| Compound | Space group | System | Theory | Calculated band-gap energy [eV] |
|---|---|---|---|---|
| Mg5Bi2Te2 | P-4m2 | start: r²SCAN | GW (G₀W₀@r²SCAN) | 2.03 |
| BeB12H12 | C2/m | - | HSEsol | 6.97 |